Simulation summary

r²SCAN+rVV10 predicts that TiO₂ (α-PbO₂ prototype, 16 f.u.) with 3 V-for-Ti and 1 Li-for-Ti substitutions (most stable arrangement identified, P1 cell fully relaxed at 0 GPa) (remark: not checked against measurements; the α-PbO2-type cell's phonons weren't tested) has an average V–ligand bond length of 1.780 angstrom, a CN_eff(V) of 4.2, an average Ti–ligand bond length of 1.933 angstrom, a CN_eff(Ti) of 5.4, an average Li–ligand bond length of 2.071 angstrom and a CN_eff(Li) of 5.8.